Calculated properties

We ran r²SCAN on r²SCAN+rVV10 geometries on a substrate-free ZrO2 film with a thickness of 6 cation layers, cut parallel to the (100) plane of the polar Pca21 crystal (Ca-doped in the second cation plane, 1 Zr replaced and 1 O removed per 1×2 cell of 51 Å², no adsorbates, polar axis c) (remark: not checked against measurements) and found that its Ca solution energy with rock-salt CaO as the Ca source and monoclinic ZrO2 as the sink is 0.743 eV per Ca and its doping-induced change in the vacuum level difference (dopant-side surface minus opposite surface) is 0.53 eV.